Calculated properties

Zn(C2H5)2 on C2H5/Rh(111) at a precoverage of 5.0 C2H5/nm², cell cross-section 1.01 nm^2 by rev-vdW-DF2 (remark: an adsorbed state may be short-lived; only a state on top of the layer, and a chemisorbed one may have been missed) => total net Bader charge summed over the adsorbate atoms 0.00 e, work-function difference between the surface with and without the adsorbate 0.09 eV, highest adsorbate normal-mode frequency (harmonic approximation) 2991 cm⁻¹
CHC adsorbed on Ir(111) precovered with 5.8 N per nm², 1.03 nm² cell by rev-vdW-DF2 (remark: the layer rearranges into a higher form than its reference, and a lower one may exist) => total net Bader charge summed over the adsorbate atoms -0.34 e, work-function difference between the surface with and without the adsorbate -0.38 eV, highest adsorbate normal-mode frequency (harmonic approximation) 3160 cm⁻¹